LAK ΔSCF on r2SCAN geometries run on amorphous In-Ga-Zn oxide (In:Ga:Zn = 1:1:2), random atom, defect-free (remark: not checked against measurements; a learned potential made the glass) finished: mean Ga 2p binding energy of 12 sites minus that of all Ga atoms in the defect-free film = -0.01 eV, shift in Ga 2p core-electron binding energy (ΔCEBE) from the Ga average of the film without defects, minimum of 12 sites = -0.45 eV, Ga 2p chemical shift with respect to the average Ga 2p binding energy in the defect-free film, highest of 12 sites = 0.46 eV, Ga 2p ΔBE spread (1σ over 12 sites) = 0.26 eV, average Ga 2p binding energy shift of the 8 Ga atoms coordinated by 4 O, with respect to the Ga average in the defect-free film = -0.05 eV, average Ga 2p binding energy shift of the 4 Ga atoms coordinated by 5 O, with respect to the Ga average in the defect-free film = 0.07 eV
r2SCAN ΔSCF on r2SCAN+rVV10 geometries run on bare Ru(0001), N atom (in C6H18N3Sn; bonded to 2 C and Sn) of reacted Sn(NMe2)4 (split into C6H18N3Sn (on Ru) and C2H6N (on Ru)), coverage 0.99 per nm² (remark: not checked against measurements; other products may be lower; the hole is probably overscreened in this small cell; a charge-transfer final state, so the main line may lie higher) finished: N 1s binding energy shift with respect to N bound to 2 C and one Sn in gas-phase TDMASn after adding the work function of the adsorbate-free surface = -0.31 eV, final-state (screening) part of the N 1s shift (relative to N bonded to 2 C and Sn in gaseous Sn(NMe2)4, after adding the adsorbate-free surface's work function) = -1.77 eV
HSE06 hybrid DFT run on wurtzite-structure AlN containing 8.33 at.% strontium and 8.33 at.% germanium relative to total cations, stress-free, one quasi-random Al40Sr4Ge4N48 cell, single domain (remark: not checked against measurements) finished: piezoelectric tensor element e33 = 1.32 C m⁻², piezoelectric tensor element e31 = -0.45 C m⁻², piezoelectric tensor element e15 = -0.40 C m⁻², effective e31 of a clamped film = -0.88 C m⁻²
a collision-limit estimate on PBE0-D3(BJ) run on the gas-phase reaction Hf(NMe2)3(OMe) → Hf(NMe2)3 + OMe (remark: not checked against measurements) finished: upper-bound log10 k(p→∞) at 200 °C, with k in s⁻¹ = -34.5, upper-bound log10 k(p→∞) at 300 °C, with k in s⁻¹ = -25.2, upper-bound log10 k(p→∞) at 400 °C, with k in s⁻¹ = -18.7
r2SCAN meta-GGA run on 4H-silicon carbide (space group P6_3mc, hexagonal), Cl_C–V_C pair, on the hexagonal site of C and the hexagonal site of C, net spin 1 μB at charge 0 and 0 μB at charge -1 (remark: such values missed their lab check) finished: Franck–Condon relaxation energy in charge state 0 after a vertical transition from charge state -1 = 0.52 eV, Huang–Rhys factor on the q = 0 potential energy surface, starting from the q = -1 structure = 8.4, effective mode energy in charge state 0, one-dimensional 0/-1 configuration coordinate = 56 meV, Franck–Condon relaxation energy in charge state -1 after a vertical transition from charge state 0 = 0.37 eV, Huang–Rhys factor on the q = -1 potential energy surface, starting from the q = 0 structure = 5.8, effective mode energy in charge state -1, one-dimensional 0/-1 configuration coordinate = 56 meV
r2SCAN meta-GGA run on IrAl (space group Pm-3m, cubic), S bound to the Al vacancy, S next to 6 Ir and 2 Al (remark: the real crystal is probably full of vacancies, unlike this ideal one; rough, from a coarse k-mesh) finished: defect relaxation volume = 6.0 Å3
r2SCAN+rVV10 run on bare tungsten(110), reaction MoOF4 → MoF4* + O* at a full inhibitor layer of bis(dimethylamino)dimethylsilane (bound by SiMe2(NMe2)2 → SiC4H12N* + C2H6N*; 1.3 per nm²), 1.48 nm² cell (remark: not checked against measurements; from a constrained structure, not a true saddle; the top may be a constrained point on the way into the layer) finished: apparent barrier (transition state vs. separated reactants) = -1.57 eV, TS energy on the inhibited surface relative to that on the uninhibited surface, each at its best site = 2.70 eV
optB88-vdW//r2SCAN+rVV10 run on amorphous HfO2 with 6.7 OH per 100 Å² of surface, full inhibitor layer of chlorotrimethylsilane (bound by SiMe3Cl + H* → SiC3H9* + HCl), 1.19 nm² cell, 2.5 molecules per nm² (remark: r2SCAN+rVV10 missed its lab check on layers' densities and losses; one patch of a glass that a learned potential made) finished: layer-averaged reaction energy per molecule = -0.32 eV, reaction energy of re-inserting the least stable molecule into the layer = -0.20 eV
ωB97M-V//r2SCAN+rVV10 run on adsorbed BCl3 on clean Cu2O(111), coverage 0.81 per nm², intact (remark: not checked against measurements; the surface is metastable, as it has a lower form) finished: adsorption energy, negative when adsorption is favourable = -3.17 eV
scalar-relativistic r2SCAN run on two-atom system of uncharged O and Sn in free space, lowest electronic state found, positive if the Sn end is positive finished: electric dipole moment at an internuclear distance of 0.5 Å = -1.82 D, electric dipole moment at an internuclear distance of 0.6 Å = -1.01 D, electric dipole moment at an internuclear distance of 0.7 Å = -1.45 D, electric dipole moment at an internuclear distance of 0.8 Å = -1.73 D, electric dipole moment at an internuclear distance of 0.9 Å = -1.67 D, electric dipole moment at an internuclear distance of 1 Å = -2.35 D
LAK on r2SCAN geometries run on amorphous In-Ga-Zn-O (In:Ga:Zn = 2:1:1), In atom (bonded to 6 O; 3.92 Å from the defect) at an O vacancy holding one H (charge +1; as H on metal; the missing O was bonded to 2 In and 2 Zn; nearest metals Zn at 2.0 Å, In at 2.2 Å, In at 2.2 Å, Zn at 2.5 Å and Zn at 3.5 Å) (remark: such values missed their lab check, which had only other elements; a learned potential made the glass) finished: quadrupole coupling constant C_Q of ¹¹⁵In = -240 MHz
HSE06 hybrid DFT run on wurtzite Al0.67Sc0.33N alloyed with Lu at 4.17% of the cation sites, stress-free, one quasi-random Al30Sc16Lu2N48 cell (remark: the same calculation in r2SCAN+rVV10 missed its lab check) finished: ε_∞,⊥ = 4.82, ε_∞ parallel to c = 5.03
HSE06 on r2SCAN geometries run on low-density amorphous InGaZnO4 (5.53 g/cm³), O atom (bonded to 1 In and 2 Ga at 1.81 to 2.14 Å), defect-free, quenched sample 1 (remark: such values missed their lab check; a learned potential made the glass) finished: ¹⁷O NMR quadrupolar coupling parameter C_Q = 4.63 MHz
HSE06 on r2SCAN geometries run on indium(III) antimonide (space group F-43m, cubic), APB on (110), after sliding sideways from the ideal structure, under 3% compressive strain along the plane's normal, counting the work against that constant stress, repeated every 30 Å (remark: not checked against measurements; the cell has little or no gap) finished: theoretical band gap of the perfect crystal = 0.289 eV
ωB97M-V/SMD//B3LYP-D4 with no outer waters run on ligand substitution [Zn(H2O)6]²⁺ + H2PO2⁻ ⇄ [Zn(H2PO2)(H2O)5]⁺ + H2O in aqueous medium, ligand, in any protonation state: hypophosphite (remark: this method missed its lab check; the method's mean absolute error on like measurements is 8.1 log units) finished: decadic logarithm of the complexation constant at 25 °C = 6.2, ΔG° of reaction at 25 °C = -35.3 kJ/mol
rev-vdW-DF2 on r2SCAN+rVV10 geometries run on 7 at.% F-doped silica glass (SiOF) modeled as Si36F8O68, reaction Si-O + H2O → Si-OH + H-O of one molecule with one Si-O bond, at one 1.62 Å bond picked as typical, with the attacked Si bonded to 4 O, and the leaving O to 2 Si at an angle of 150° to the bond (remark: barely checked against measurements; the glass is a bond-switching model; probably about 0.2 eV too low, to judge by coupled cluster on molecules) finished: E_TS (vs. free gas + empty glass) = 1.31 eV, activation barrier ΔE‡ referenced to the molecule's most stable precursor state at the bond = 1.73 eV
GGA-PBEsol run on wurtzite GaN (space group P63mc), Ta migration by the interstitial mechanism, path: the lowest for long-range travel within one plane, charge +2 (remark: a rival form or path lies close; the supercell may bias an open shell's anisotropy; not checked against measurements) finished: lowest principal component of the activation elastic dipole tensor, transition state minus the orientation average of the ground state (positive if the crystal expands) = -5.8 eV, intermediate principal value of the saddle-point elastic dipole tensor relative to the orientation-averaged ground state (positive = expansive) = 0.6 eV, highest principal value of the activation elastic dipole tensor (saddle point minus orientation-averaged ground state, positive for expansion) = 11.6 eV
PBE0-D3(BJ)//ωB97X-D3(BJ) run on gaseous FeH2(CO)4, name: tetracarbonyldihydridoiron (remark: not checked against measurements) finished: VIE = 9.28 eV, adiabatic EA (anion rearranges during geometry optimization) = 0.74 eV
r2SCAN + Boltzmann transport with a constant mean free path run on Heusler Ni2NbAl, r2SCAN structure (remark: not checked against measurements; the lattice has imaginary phonons at 295 K in one or more functionals) finished: relative resistivity change in a transverse magnetic field (orbital effect, averaged over three axes, B times mean free path of 100 T nm) = 0.63 %, relative resistivity change in a transverse magnetic field (orbital effect, averaged over three axes, B times mean free path of 1000 T nm) = 36 %, longitudinal orbital MR (three-axis average, field × mean free path = 100 T nm) = 0.27 %, longitudinal orbital MR (three-axis average, field × mean free path = 1000 T nm) = 5.4 %
transition-state theory on HSE06-D3(BJ)//r2SCAN+rVV10 with a CCSD(T) cluster correction run on Cl-covered Si(110), reaction SiH2(g) + Cl* → SiH2Cl* (insertion in a surface bond) at a surface Si atom, 1.25 nm² cell (remark: not checked against measurements; includes the strain of a crowded layer) finished: log10(k/s⁻¹) from the adsorbed state at 400 °C = 7.7, log10(k/s⁻¹) from the adsorbed state at 600 °C = 8.6
r2SCAN+rVV10 run on amorphous SiOCN with 11 at.% H (Si40O40N18C10H14 model), one NH3 molecule, at one cell's bottleneck, in a ring of 7 Si, 2 N and 5 O atoms, centred 1.31 Å from the nearest atom of the undisturbed glass, closest contact H to O 1.53 Å, at the transition state (remark: the glass is a bond-switching model) finished: atoms-in-molecules (AIM) net molecular charge = 0.03 e, maximum bond length in the molecule = 1.027 Å, maximum displacement magnitude among the glass matrix atoms = 1.84 Å, strain energy of the glass network = 2.81 eV
transition-state theory on HSE06-D3(BJ)//r2SCAN+rVV10 run on amorphous Al2O3 with 7.2 OH per nm², MoO2Cl2 adsorbed on a full inhibitor layer of hexamethyldisilazane (bound by SiMe3(NHSiMe3) + H* → SiC3H9* + SiC3H11N; 2.7 per nm²), less one molecule per cell,, 1.11 nm² cell, gas at 10 Pa (remark: not checked against measurements; one patch of a glass that a learned potential made; the slab has a lower form; with estimated vibrations) finished: log10 θ_eq of the intact molecule at 400 °C, neglecting reactions = -4.3
r2SCAN meta-GGA run on interstitial H at the metastable form of the coincidence interface of C54 TiSi2(001) with N-terminated TiN(111), one solute atom per 1.38 nm², matched at 7:19 surface cells, rotated by 4.2°, TiN strained by -3.1% and -3.6%, with a the shortest axis and c the longest (remark: this method missed its lab check; an idealized interface, with no sites tried inside the TiN; the clean interface may be only metastable; the fracture surfaces are metastable; the host has moments that may be an artifact; the conductor would break within itself first) finished: effect of solute on work of separation, per solute atom, Rice-Wang (positive = cohesion-enhancing, negative = embrittling), TiN-side fracture surface carrying the solute = -1.38 eV, ΔW_sep (solute on the TiN fracture surface) = -0.16 J m-2
r2SCAN+rVV10 run on perovskite CaTiO3:Y,Al (1 Y_Ca + 1 Al_Ti per 8 f.u.), one quasi-random cell, stress-free, space group P1, pseudocubic axes a ≤ b ≤ c (remark: this method missed its lab check; the cell is polar, so this may be a frozen ferroelectric's response) finished: soft-mode wavenumber along a = 83 cm-1, soft phonon frequency for polarization along b = 110 cm-1, soft phonon frequency for polarization along c = 128 cm-1, relative contribution of the soft mode to the lattice dielectric constant along a = 0.57, b-axis soft-mode contribution normalized to the b-axis ionic dielectric constant = 0.28, soft-mode dielectric strength normalised to the sum over all polar phonons (E ∥ c) = 0.33
r2SCAN+rVV10 run on Al(110) slab, initially bare, with I surface coverage of 4.4 atoms per square nanometre, 0.90 nm² cell finished: mean QTAIM (Bader) atomic charge of added I bonded to 2 Al = -0.74 e, d(I-Al), mean for added I bonded to 2 Al = 2.788 Å
transition-state theory on r2SCAN+rVV10 run on (101)-oriented SiO2 in the alpha-cristobalite phase with 4.9 surface F atoms per nm², etch step (*O)2SiF2 + CHF3(g) → (*O)SiF3 + *OCHF2 (CHF3 breaking the Si-O back bond; once the site has reacted with 1 HF), 1.63 nm² cell (remark: this method missed its lab check on barriers) finished: log base 10 of the number of barrier crossings per second per open site from the gas at 25 °C and 1 Torr = -39.2, log base 10 of the number of barrier crossings per second per open site from the gas at 250 °C and 1 Torr = -21.8, log base 10 of the number of barrier crossings per second per open site from the gas at 600 °C and 1 Torr = -12.3, log10(k/s⁻¹) for barrier crossing from the adsorbed state at 25 °C = -32.8, log10(k/s⁻¹) for barrier crossing from the adsorbed state at 250 °C = -13.8, log10(k/s⁻¹) for barrier crossing from the adsorbed state at 600 °C = -3.6
r2SCAN+rVV10//rev-vdW-DF2 run on the reaction TaCl3* → TaCl2* + Cl* on Si-terminated TaSi2(10-12) (remark: the same calculation in rev-vdW-DF2 missed its lab check; the surface itself rearranges; the saddle is mainly another motion than the bond's breaking) finished: activation energy from the adsorbed reactant = 0.59 eV
DD-r2SCAN run on gallium(III) arsenide, point defect Mg_Ga, in its lowest form at each charge finished: charge-state -1 relaxation volume, Fermi level pinned to the valence band edge = 7.1 Å3, relaxation volume at charge -1, Fermi level at the bottom of the conduction band = -11.2 Å3, strain derivative of the defect formation energy, dE_f/dε, for biaxial tension in the (001) plane, q = -1, E_F at the VBM = -38 meV/%, strain sensitivity of the charged-state formation energy at the VBM, q = -1, uniaxial tensile stress along [110], signed per unit tensile strain = -19 meV/%
r2SCAN meta-GGA run on V_O near the a-HfO2/a-In3GaZn2O8 interface, 5.1 Å into the amorphous HfO2 from interface 1, total charge +2, reaction: H in the O vacancy + H on a nearby anion → the vacancy + H2 (remark: one path at one site in one model; not checked against measurements) finished: E_a,rev = 0.55 eV
PBEsol on r2SCAN geometries run on Si3N4 (amorphous, rearranged, with NH2 and NH), recoil ejection of H from the surface, kick along the outward normal to the H atom, which has 1 H-N bond to the surface and is outermost, 1.16 nm² cell at 0 K (remark: not checked against measurements; a learned potential made the glass) finished: E_removal (neutral H to infinite separation, unrelaxed) = 5.42 eV
optB88-vdW//r2SCAN+rVV10 run on amorphous TiO2 with 4.1 OH per nm², reaction EtOH → OEt* + H* (by O-H scission; EtOH = ethanol), 1.46 nm² cell (remark: not checked against measurements; one patch of a glass that a learned potential made) finished: reaction energy before product desorption, relative to the separated reactants = -0.73 eV
r2SCAN meta-GGA run on amorphous In-Ga-Zn-O (In:Ga:Zn = 1:2:1), O atom (bonded to 3 Zn; 3.00 Å from the defect) at an O vacancy holding one H (charge +1; as H on metal; the missing O was bonded to 1 In, 2 Ga and 1 Zn; nearest metals Zn at 1.9 Å, In at 2.0 Å, Ga at 2.4 Å, Ga at 2.9 Å and Ga at 3.2 Å) (remark: not checked against measurements; a learned potential made the glass; includes a lasting rearrangement of the glass; without the cell's charged background, about 0.2 eV higher per unit of positive charge; with the core hole its sign may differ) finished: O 1s binding energy shift in the initial-state approximation, relative to the O mean in the pristine film = -0.70 eV, initial-state O 1s core-level binding energy shift relative to the same atom in the defect-free structure = 0.01 eV